First-principles data

PBEsol run on Si(100)-2×1 saturated with one NH2 and one H per dimer (NH2 groups aligned on one side of the row), band of the rock of CH3 bonded to N (mixed with the rock of CH3 bonded to C; rock of CH2 bonded to C and N; the higher in wavenumber of 2 such; 3 modes per cell) at the reacting site after the step N-H* + Hf(NEtMe)4 → N-Hf(NEtMe)3* + HNEtMe, cell area 1.2 nm² (remark: the product may have lower forms) finished: harmonic wavenumber (intensity-weighted mean) = 1176 cm-1
HSE06 at r²SCAN's lattice run on rock-salt MgO, vacancy-boron pair (V(O)–B(Mg)), charge +1, Cs symmetry, local vibrational mode: the 2nd highest of 2 (remark: its lab check passed, but had no case like this) finished: harmonic wavenumber = 973 cm-1
PBEsol run on bare Al(111), band of the symmetric Al-Mo stretch of Mo bonded to four Al, two Cl and O (mixed with the motion of the slab's own bonds; Mo-Cl stretch of Cl bonded to Mo; one mode per cell) at the reacting site after the step MoO2Cl2 → MoOCl2* + O*, 1.1 nm² cell (remark: such values missed their lab check in r2SCAN+rVV10; the product may have lower forms; less sure, as it couples to atoms that were held) finished: harmonic wavenumber = 343 cm-1
RPBE at r²SCAN's lattice run on 3C-SiC in F-43m, cubic, nitrogen-carbon pair (N(C)–C(Si)), 3C polytype, charge +1, C3v symmetry, local vibrational mode: the only one, 2-fold degenerate (remark: may lie within the host's longitudinal optical band) finished: harmonic wavenumber = 1000 cm-1
PBEsol run on hydroxylated (101) face of α-cristobalite SiO2 with 4.9 OH nm⁻² present as single silanols, band of the antisymmetric C-H stretch of CH3 bonded to two Al (the higher in wavenumber of 2 such; one mode per cell) at the reacting site after the step O-SiMe3* + Al2Me6 → O-Al2Me5* + SiMe4 (earlier: SiMe3(NMe2) binds at O-H and loses NMe2 as HNMe2), cell area 1.6 nm² (remark: such values missed their lab check in r2SCAN+rVV10; the product may have lower forms) finished: harmonic wavenumber = 3076 cm-1
rev-vdW-DF2 run on pristine β-Si3N4(0001), band of the rock of CH3 bonded to C (mixed with the rock of CH3 bonded to N; rock of CH2 bonded to C and N; the 2nd highest in wavenumber of 3 such; 3 modes per cell) at the reacting site after the step Hf(NEtMe)4 → Hf(NEtMe)3* + NEtMe*, cell area 1.5 nm² (remark: such values missed their lab check in r2SCAN+rVV10; the product may have lower forms) finished: harmonic wavenumber (intensity-weighted mean) = 1077 cm-1
HSE06 at r²SCAN's lattice run on C-type Y2O3, vacancy-nitrogen pair (V(O)–N(O)), charge -1, C1 symmetry, local vibrational mode: the only one (remark: its lab check passed, but had no case like this; may lie within the host's longitudinal optical band) finished: harmonic wavenumber = 628 cm-1
r²SCAN+rVV10 run on aminated monoclinic HfO2(001) with 3.8 bridging NH2 and 3.8 bridging OH per nm², band of the Hf-N stretch of NH bonded to three Hf (mixed with the antisymmetric Hf-O stretch of O bonded to three Hf; skeletal bend at Hf bonded to N and five O; the lower in wavenumber of 2 such; one mode per cell) at the reacting site after the step N-H* + HfCl4 → N-HfCl3* + HCl, cell area 1.1 nm² (remark: such values missed their lab check in r2SCAN+rVV10; the product may have lower forms; less sure, as it couples to atoms that were held) finished: harmonic wavenumber = 564 cm-1
RPBE run on diamond-cubic Ge in Fd-3m, Ga on Ge's site next to N on Ge's site, at the measured lattice, charge 0, C3v symmetry, local vibrational mode: the highest of 2, 2-fold degenerate finished: harmonic wavenumber (64-site cell, one k-point) = 411 cm-1
PBEsol at r²SCAN's lattice run on HfZrO4 in Pc, Al on Hf's site next to N on O's site, polar orthorhombic phase, Hf and Zr in alternate (001) planes, charge +3, at a 3-fold site of O, C1 symmetry, local vibrational mode: the highest of 2 (remark: its lab check passed, but had no case like this) finished: harmonic wavenumber = 1148 cm-1
rev-vdW-DF2 run on amorphous InGaZnO4 surface model (OH coverage = 6.9 nm⁻²), band of the symmetric Si-Cl stretch of Cl bonded to Si (mixed with the Si-Si stretch of Si bonded to three Cl and Si; the highest in wavenumber of 3 such; one mode per cell) at the reacting site before the step O-H* + O-Si(SiCl3)Cl2* → (O)2Si(SiCl3)Cl* + HCl (earlier: Si2Cl6 binds at O-H and loses Cl as HCl; SiCl3 = trichlorosilyl), cell area 1.2 nm² (remark: such values missed their lab check in r2SCAN+rVV10; one small patch, and a learned potential made the glass) finished: harmonic wavenumber = 586 cm-1
r²SCAN run on hexagonal GeO2, phosphorus-nitrogen pair (P(Ge)–N(O)), charge 0, C1 symmetry, local vibrational mode: the 3rd highest of 7, shared by the defect's P and N, in a phonon gap (remark: its lab check passed, but had no case like this) finished: harmonic wavenumber = 731 cm-1, harmonic wavenumber (¹⁵N in place of ¹⁴N at the defect's N) = 723 cm-1
r²SCAN+rVV10 run on hydroxyl-terminated α-Al2O3(0001) (15.3 μ-OH/nm²), band of the bend of OH bonded to two Al (the 2nd highest in wavenumber of 4 such; 2 modes per cell) at the reacting site after the step O-H* + MoF6 → O-MoF5* + HF, cell area 1.4 nm² (remark: such values missed their lab check in r2SCAN+rVV10; the product may have lower forms) finished: harmonic wavenumber (intensity-weighted mean) = 859 cm-1
rev-vdW-DF2 run on adsorbate-free Ru(0001), band of the symmetric Ru-Ti stretch of Ti bonded to two Cl and four Ru (mixed with the symmetric Ti-Cl stretch of Cl bonded to Ru and Ti; one mode per cell) at the reacting site after the step TiCl3* → TiCl2* + Cl* (earlier: TiCl4 dissociates at its bond to Cl), cell area 1.0 nm² (remark: such values missed their lab check in r2SCAN+rVV10; the product may have lower forms) finished: harmonic wavenumber = 308 cm-1
r²SCAN run on hexagonal La2O3 in P-3m1, Ge on La's site next to Si on La's site, charge 0, C1 but nearly Cs symmetry, local vibrational mode: the 3rd highest of 4 found about its light atoms, mainly a stretch of O-Si (remark: its lab check passed, but had no case like this) finished: harmonic wavenumber = 817 cm-1, harmonic wavenumber (³⁰Si in place of ²⁸Si at the defect's Si) = 811 cm-1, harmonic wavenumber (¹⁸O in place of ¹⁶O at an O 1.66 Å from the defect's Si) = 789 cm-1
r²SCAN run on fluorite CaF2, oxygen-oxygen pair (O(F)–O(F)), charge 0, D2h symmetry, local vibrational mode: the highest of 3, mainly a stretch of O-O finished: harmonic wavenumber = 803 cm-1, harmonic wavenumber (¹⁸O in place of ¹⁶O at both of the defect's O) = 757 cm-1
r²SCAN+rVV10 run on adsorbate-free Mo(110), band of the C-H stretch of CH3 bonded to C (one mode per cell) at the reacting site after the step Pt(MeCp)Me3 → Pt(MeCp)Me2* + Me*, cell area 1.1 nm² (remark: such values missed their lab check in r2SCAN+rVV10; other bonds also changed, which the equation doesn't show; the product may have lower forms) finished: harmonic wavenumber = 3043 cm-1, anharmonic wavenumber (Morse estimate) = 2909 cm-1, harmonic wavenumber with D in place of H = 2247 cm-1
PBEsol at r²SCAN's lattice run on C in Fd-3m, N on C's site next to Si on C's site, charge -1, Cs symmetry, local vibrational mode: the highest of 2 finished: harmonic wavenumber = 1443 cm-1
HSE06 at r²SCAN's lattice run on wurtzite GaN in P63mc, B on Ga's site next to S on N's site, charge +1, Cs symmetry, local vibrational mode: the 3rd highest of 8 (remark: may lie within the host's longitudinal optical band) finished: harmonic wavenumber = 764 cm-1
r²SCAN+rVV10 run on Ir(111), with a quarter layer of O in fcc hollows (2×2), band of the symmetric C-H stretch of CH3 bonded to Pt (3 modes per cell) at the reacting site after the step Pt(MeCp)Me3 → C9H15Pt* + H* (Pt(MeCp)Me3 dissociates at a C-H bond of the ring's methyl), 1.0 nm² cell (remark: such values missed their lab check in r2SCAN+rVV10; the product may have lower forms) finished: harmonic wavenumber (intensity-weighted mean) = 3023 cm-1, anharmonic wavenumber (Morse estimate) = 2893 cm-1, harmonic wavenumber with D in place of H = 2161 cm-1
RPBE at r²SCAN's lattice run on zinc-blende GaAs in F-43m, Be on Ga's site next to a vacancy of Ga, charge -1, Cs symmetry, local vibrational mode: the highest of 3 (remark: the ground state's spin is unsure) finished: harmonic wavenumber (64-site cell, one k-point) = 475 cm-1
rev-vdW-DF2 run on pristine m-ZrO2(-111) surface, band of the C-H stretch of CH3 bonded to N (the lower in wavenumber of 2 such; one mode per cell) at the reacting site after the step SiMe3(NMe2) → SiMe3* + NMe2*, cell area 1.3 nm² (remark: such values missed their lab check in r2SCAN+rVV10; the product may have lower forms) finished: harmonic wavenumber = 2691 cm-1
r²SCAN run on 3C-GaP, zinc-nitrogen pair (Zn(Ga)–N(P)), charge -1, C3v symmetry, local vibrational mode: the 2nd highest of 2 finished: harmonic wavenumber = 442 cm-1, harmonic wavenumber (64-site cell, one k-point) = 443 cm-1, harmonic wavenumber (¹⁵N in place of ¹⁴N at the defect's N) = 430 cm-1